DFT results

Formula; Symmetry; Theory; E_hull [meV per atom]; E_coh per atom [eV atom⁻¹]; Volumetric mass density [g/cm³]; ΔHf (incl. SOC) [eV atom⁻¹]
PuSc2Cs3Te6; C2/m; r2SCAN+rVV10; 9; 3.93; 5.57; -1.458